DFT results

Si(100)-(2×1), with one F on each dimer atom, O atom (in CO2; bonded to C, and to Si of the surface) of reacted CO2 (inserted into a surface Si-Si bond), coverage 0.85 per nm² | r2SCAN ΔSCF on r2SCAN+rVV10 geometries (remark: other products may be lower) | core-level O 1s binding energy (from the vacuum level of the adsorbate-free surface, calibrated to one measured line): 538.39 eV
a-Al2O3 with OH coverage of 7.2 nm⁻², O atom (bonded to C and Hf; O-C 1.42 Å, O-Hf 1.94 Å) of intact adsorbed Hf(OtBu)4, adsorbate coverage of 0.45 per nm² | r2SCAN ΔSCF on r2SCAN+rVV10 geometries (remark: its lab check passed, but had no case like this; one small patch, and a learned potential made the glass; the surface is metastable, as it has a lower form; partly dissociated, with a bond stretched by over 18%; a bond of the surface opens) | core-level O 1s binding energy (from the vacuum level of the adsorbate-free surface, calibrated to one measured line): 535.98 eV | core-level O 1s binding-energy shift (relative to the substrate's own line): -0.05 eV | initial-state part of the O 1s shift (relative to the substrate's own line): 0.17 eV | final-state (screening) part of the O 1s shift (relative to the substrate's own line): -0.22 eV
aminated m-HfO2(001) (3.8 μ-NH2 nm⁻², 3.8 μ-OH nm⁻²), surface O atom (bonded to H and 2 Hf; donating an H bond to O; 0.4 Å below the adsorbate-free surface's top heavy atom) beside reacted hexafluorobutadiene (split into C4F5 (on O) and F (on Hf)), adsorbate coverage of 0.95 per nm² | PBEsol ΔSCF on r2SCAN+rVV10 geometries (remark: its lab check passed, but had no case like this; the surface is metastable, as it has a lower form; other products may be lower) | core-level O 1s binding energy (from the vacuum level of the adsorbate-free surface, calibrated to one measured line): 536.00 eV | core-level O 1s binding-energy shift (relative to the substrate's own line): 1.19 eV
hydroxylated β-Ga2O3(010) (5.8 terminal OH/nm², 5.8 bridging OH/nm²), surface O atom (bonded to 2 Ga, and to Mg of the adsorbate; 1.8 Å below the adsorbate-free surface's top heavy atom) beside the adsorbed product of the step O-H* + MgCp2 → O-Mg(C5H5)* + CpH, adsorbate coverage of 0.73 per nm² | r2SCAN ΔSCF on r2SCAN+rVV10 geometries (remark: its lab check passed, but had no case like this; the product may have lower forms) | core-level O 1s binding energy (from the vacuum level of the adsorbate-free surface, calibrated to one measured line): 535.17 eV | core-level O 1s binding-energy shift (relative to the substrate's own line): -0.57 eV | initial-state part of the O 1s shift (relative to the substrate's own line): -0.79 eV | final-state (screening) part of the O 1s shift (relative to the substrate's own line): 0.22 eV